Simulation summary

HfO2 (Pca21), interstitial Mg; r2SCAN meta-GGA (remark: this charge state isn't settled); shortest Mg–O separation, defect charge -2 1.93 Å